{"formula": "CaCd(SO4)2", "sg": "I-4m2", "xc": "HSE", "computed min. direct gap [eV]": 6.04}
{"formula": "CaMgGaSiAs", "sg": "P3m1", "xc": "r²SCAN", "computed min. direct gap [eV]": 0.85}
{"formula": "La2HgO2Te2", "sg": "P42/nmc", "xc": "HSE", "computed min. direct gap [eV]": 2.13, "computed E_g^SOC [eV]": 1.22, "density ρ [g/cm3]": 7.25, "decomposition energy (negative if stable) [meV atom⁻¹]": 47}
{"formula": "AgCuZnSnTe4", "sg": "I-4", "xc": "HSE", "computed min. direct gap [eV]": 0.43, "computed E_g^SOC [eV]": 0.19}
{"formula": "Ba2CaTeO6", "sg": "Fm-3m", "xc": "HSE", "computed min. direct gap [eV]": 5.35, "computed E_g^SOC [eV]": 5.35, "density ρ [g/cm3]": 6.03, "decomposition energy (negative if stable) [meV atom⁻¹]": -76, "experimental value": "density = 6.04 g/cm³ (perovskite-type, X-ray density)"}
{"formula": "Ga2SiS2", "sg": "P-3m1", "xc": "HSE", "computed min. direct gap [eV]": 1.75, "computed E_g^SOC [eV]": 1.73}
{"formula": "Ca2TaSbO7", "sg": "Imma", "xc": "HSE", "computed min. direct gap [eV]": 3.02}
{"formula": "CoSbSe", "sg": "Pmn21", "xc": "HSE", "computed min. direct gap [eV]": 0.71}